formula  space group  case  functional  remark  A_iso(¹⁷⁷Hf) [MHz]  dipolar ¹⁷⁷Hf hyperfine coupling constant T (A∥ = a_iso + 2T) [MHz]
orthorhombic HfO₂  Pca2₁  La_Hf–La_Hf, charge -1, spin 1/2, about C1 symmetry, nucleus: Hf with 7 O at 2.03 to 2.23 Å, 2.23 Å from the atom with the most spin  PBEsol on HSE06 geometries  this charge is never the stable one; the defect's images may have set the spin's place; the electron may be partly the host's own; the isotropic part lacks core polarization  -6.94  0.35
ordered Hf₀.₅Zr₀.₅O₂  Pc  S_O, polar orthorhombic phase, Hf and Zr in alternate (001) planes, charge +3, spin 1/2, on the O site with 2 Hf and 1 Zr at a mean 2.11 Å, about C1 symmetry, nucleus: Hf with 7 O at 2.06 to 2.35 Å and 1 S at 2.97 Å, 2.97 Å from the atom with the most spin  DD-PBE0 on HSE06 geometries  this charge is never the stable one; the isotropic part lacks core polarization  9.13  1.22